SnZn3 (space group Pm-3m, No. 221) (in the SnNi3 lattice) was studied in r2SCAN meta-GGA, where its bulk modulus K equals 294 GPa.
CuTaW6 (space group P4/mmm, No. 123) was studied in EAM (force field), where its bulk modulus K equals 248 GPa.
TeSbCl (space group P3m1) was studied in r2SCAN+D3(BJ), where its bulk modulus K equals 25 GPa.
Within HSE06 hybrid DFT, CaGeZn (space group P63/mmc, No. 194) is found to have a bulk modulus K of 53 GPa.
Within PET-OMat-S (machine-learned potential), Al5Co4Ta (space group P4/mmm, No. 123) is found to have a bulk modulus K of 170 GPa.
Within PET-OMat-S (machine-learned potential), AsGaS4 (space group I-4, No. 82) is found to have a bulk modulus K of 16 GPa.
Within MACE-MPA-0 (machine-learned potential), Pd6Mn5Fe (space group C2/m) (remark: not the ground state) is found to have a bulk modulus K of 121 GPa.
Within DFT (PBEsol), CdCoO2 (space group P4/mmm, No. 123) is found to have a bulk modulus K of 167 GPa.
Mg3RuPd2Ge3 (space group P-62m) was studied in PET-OMAD-S (machine-learned potential), where its bulk modulus K equals 111 GPa.
Within SevenNet-l3i5 (machine-learned potential), Au2InNi (space group I4/mmm, No. 139) is found to have a bulk modulus K of 135 GPa.
IrMoNb2 (space group Fm-3m, No. 225) was studied in r2SCAN meta-GGA, where its bulk modulus K equals 250 GPa.
Within HSE06 hybrid DFT, KBaP (space group F-43m) is found to have a bulk modulus K of 26 GPa.
PbSiY2 (space group Amm2, No. 38) was studied in MACE-MPA-0 (machine-learned potential), where its bulk modulus K equals 66 GPa.
Within PET-OMat-S (machine-learned potential), AgF6TlV (space group F-43m, No. 216) is found to have a bulk modulus K of 36 GPa.
Within DFT (PBEsol), AlBi2In4P3 (space group I-4m2, No. 119) is found to have a bulk modulus K of 53 GPa.
Within r2SCAN meta-GGA, Al2Te3 (space group Imm2, No. 44) (in the Ga2Te3 lattice) is found to have a bulk modulus K of 28 GPa.
CsLuTe2 (space group P63/mmc, No. 194) was studied in CAM-B3LYP+SOC, where its bulk modulus K equals 29 GPa.
Cd8S6TeSe (space group Pm) was studied in Stillinger-Weber (force field), where its bulk modulus K equals 57 GPa.
Within r2SCAN meta-GGA, Al2Ir3Nb (space group P4/mmm, No. 123) is found to have a bulk modulus K of 264 GPa.
Within PET-OMat-S (machine-learned potential), Al5Ni2Pt (space group I4/mmm, No. 139) is found to have a bulk modulus K of 143 GPa.
Within MACE-MPA-0 (machine-learned potential), BPd2Rh4Sc2 (space group I4/mmm, No. 139) is found to have a bulk modulus K of 174 GPa.
Within r2SCAN meta-GGA, TiCr2Ag9 (space group P4/mmm) (on the lattice of TiCr2Pt9) is found to have a bulk modulus K of 208 GPa.
LiTiIrSn (space group F-43m) was studied in HSE06 hybrid DFT, where its bulk modulus K equals 165 GPa.
CuGa2PSe2 (space group I-4m2, No. 119) was studied in DFT (PBEsol), where its bulk modulus K equals 75 GPa.